Compound & Case & Functional & Remark & E$_{ads}$ − E$_{ads}$(clean surface), positive if weaker [eV] \\
\hline
HCOO adsorbed on Ir(111) precovered with hexafluoroacetylacetonate at 1.9 per nm² & 1.61 nm² cell, hfac: hexafluoroacetylacetonate & optB88-vdW//rev-vdW-DF2 & the same calculation in rev-vdW-DF2 missed its lab check on clean surfaces; the clean surface's cell may differ in width & -0.08 \\
CH3CH2OH adsorbed on Mo(110) precovered with 2.9 (CH3)3CN per nm² & 1.75 nm² cell & optB88-vdW//rev-vdW-DF2 & the same calculation in rev-vdW-DF2 missed its lab check on clean surfaces; the clean surface's cell may differ in width & 0.24 \\
N2O adsorbed on Rh(111) precovered with 1.9 (EtCp) per nm² & 1.57 nm² cell & rev-vdW-DF2 & this method missed its lab check on clean surfaces; the clean surface's cell may differ in width & -0.25 \\
WOCl$_4$(ads) on Si-terminated t-WSi$_2$(112) with preadsorbed Si (14.5 nm⁻²) & lateral cell area: 1.24 nm² & r²SCAN+rVV10//rev-vdW-DF2 & the same calculation in rev-vdW-DF2 missed its lab check on clean surfaces; the surface itself rearranges; the layer rearranges into a lower form than its reference; an adsorbed state may be short-lived; the search may have missed a lower arrangement of the layer; the clean surface was searched harder than the layer & 0.33 \\
Ti(N(CH3)2)3Cp adsorbed on Si-terminated C54-TiSi2(111) precovered with 2.8 (Cp) per nm² & lateral cell area: 1.82 nm² & RPBE//rev-vdW-DF2 & the same calculation in rev-vdW-DF2 missed its lab check on clean surfaces; it binds differently on the clean surface & 0.03 \\
adsorbed Si$_2$Cl$_6$ on a NiSi(111) surface terminated by nickel and silicon and already carrying 1.9 acetylacetonate ligands per square nanometer & 1.54 nm² cell, acac: acetylacetonate & rev-vdW-DF2 & this method missed its lab check on clean surfaces; the clean surface's cell may differ in width & -0.09 \\
atomic H adsorbed on Ru(10-15) precovered with 0.6 cymene per nm² & 1.69 nm² cell, cymene: p-cymene & RPBE//rev-vdW-DF2 & the same calculation in rev-vdW-DF2 missed its lab check on clean surfaces; the search may have missed a lower arrangement of the layer; the clean surface's cell may differ in width & -0.04 \\